compound & space group & functional & result \\
\hline
Sr2MgSnS5 & Cmc21 & r2SCAN & atomic volume 24 Å³ per atom \\
Au$_7$Ag$_2$Cu$_2$ & #44 & r2SCAN & average Bader volume per Cu atom 11.3 Å^3; average Bader volume per Ag atom 15.3 Å^3; average Bader volume per Au atom 19.0 Å^3 \\
Cs2RbTiBr6 & Pmmn & r2SCAN+U+rVV10 & mean Bader charge on cesium atoms 0.87 e; mean Bader charge on rubidium atoms 0.83 e; mean Bader charge on titanium atoms 1.82 e; mean Bader charge on bromine atoms -0.73 e \\
Ti2CrCu & P4/mmm & r2SCAN & V$_{zz}$ at the Ti nucleus 0.53 ×10²¹ V/m²; EFG asymmetry parameter η at the Ti site 0.00; modulus of the titanium nuclear quadrupole coupling e²Qq/h 3.16 MHz; highest NQR transition frequency for Ti 0.677 MHz; V$_{zz}$ at the Cr nucleus 2.91 ×10²¹ V/m²; EFG asymmetry parameter η at the Cr site 0.00 \\
Bi$_2$SnPd$_7$P$_2$ & #139 & r2SCAN & interband ε$_2$ at 3 eV 9.5; interband ε$_2$ at 5 eV 5.2 \\
ZrTl$_2$Br$_6$ & #148 & r2SCAN+rVV10 & electron effective mass m$_n$* (density of states) 4.7 m_0; effective conduction band density of states (300 K) 2.6e+20 cm⁻³; energy of the next conduction band above the lowest one 0.00 eV; m$_h$* 2.1 m_0; hole DOS effective mass 5.9 m_0; effective density of states at the valence band edge at 300 K 3.6e+20 cm⁻³ \\
Zn$_9$Pd$_2$Ca & #191 & r2SCAN & average Bader volume per Ca atom 13.6 Å^3; average Bader volume per Pd atom 17.6 Å^3; average Bader volume per Zn atom 15.8 Å^3 \\
Tl2NdSmSe4 & P2/m & r2SCAN+rVV10 & mean Bader charge on thallium atoms 0.57 e; mean Bader charge on neodymium atoms 1.86 e; mean Bader charge on samarium atoms 1.86 e; mean Bader charge on selenium atoms -1.22 e \\
Cd$_2$Fr$_2$Te$_3$ & #12 & r2SCAN+rVV10 & conduction-band effective mass 0.38 m_0 \\
K4Cu3(HAsO4)2(AsO4)2 & P21/c & r2SCAN+U & nearest-neighbour bond length d(H–O) 1.04 angstrom; nearest-neighbour bond length d(As–O) 1.65 angstrom; nearest-neighbour bond length d(Cu–O) 1.87 angstrom; nearest-neighbour bond length d(K–O) 2.63 angstrom \\
In$_4$Mg$_3$ & #139 & r2SCAN & plasma frequency 7.90 eV; Fermi velocity v$_F$ (rms) 11.9 ×10⁵ m/s; ρλ 9.71 ×10⁻¹⁶ Ω m²; lowest Drude plasma frequency 7.17 eV; largest principal plasma frequency 8.24 eV; electrical resistivity times electron mean free path (ρ·λ) for transport along the best axis 8.96 ×10⁻¹⁶ Ω m² \\
Ba3PdGa3 & Cmcm & r2SCAN & atomic volume 30 Å³ per atom \\
PdRh$_3$Y$_2$Ge$_4$ & #115 & r2SCAN & atomic volume 18 Å³ per atom \\
Zn$_5$Ag$_2$Rh & #139 & r2SCAN & worst-axis ρ$_{0λ}$ 18.2 ×10⁻¹⁶ Ω m² \\
Ga$_4$Zn & #114 & r2SCAN & average Bader volume per Zn atom 15.7 Å^3; average Bader volume per Ga atom 18.4 Å^3 \\
SnCuPt$_4$ & #12 & r2SCAN & interband ε$_2$ at 0.5 eV 75; interband ε$_2$ at 0.75 eV 40; interband ε$_2$ at 1 eV 32; interband ε$_2$ at 1.25 eV 28; interband ε$_2$ at 1.5 eV 23; interband ε$_2$ at 2 eV 16 \\